Formula & Case & Theory & Remark & Indium 3d core-level binding energy minus its mean value in the film without defects [eV] \\
\hline
amorphous indium-zinc oxide (1:1 In:Zn) & In atom (neighbours O at 2.12, 2.25, 2.26, 2.30 and 2.33 Å; H at 1.79 Å; nearest metal In at 3.15 Å; 1.79 Å from the defect) at interstitial H (charge -1; as H on metal; nearest metals In at 1.8 Å, Zn at 2.6 Å, In at 3.1 Å, Zn at 3.1 Å and Zn at 3.1 Å) & HSE06 ΔSCF on r²SCAN geometries & not checked against measurements; a learned potential made the glass; usually not the lowest form at this charge; without the cell's charged background, about 0.2 eV higher per unit of positive charge & -0.40 \\